[RPBE//rev-vdW-DF2] the reaction Ru(C2H5)Cp(CO)2* → Ru(C2H5)(CO)2* + (Cp)* on Ru(10-15) precovered with 8.9 NH per nm², 1.69 nm² cell (remark: the barrier may be too high, as the path starts above the reactants' lowest state; only an estimate, as no saddle converged; it binds differently on the clean surface; the clean surface's value is doubtful): difference in gas-referenced transition-state energy between the covered and clean surfaces (covered − clean) = 3.72 eV
[r2SCAN+rVV10//rev-vdW-DF2] the reaction NH3* → NH2* + H* on Rh(211) precovered with 9.4 NH per nm², 1.07 nm² cell (remark: the same calculation in rev-vdW-DF2 missed its lab check on clean surfaces' barriers; the slab's lower magnetic state isn't used; it binds differently on the clean surface): difference in gas-referenced transition-state energy between the covered and clean surfaces (covered − clean) = 1.10 eV